## tungsten atom replacing nickel at the Σ3 [1-10](111) symmetric tilt grain boundary in NiAl of CsCl type, 1 solute atom per 0.57 nm²
r2SCAN results
remark: not checked against measurements
ΔE_seg for the lowest-energy segregation site, bulk NiAl substitutional reference (negative = attractive): -0.50 eV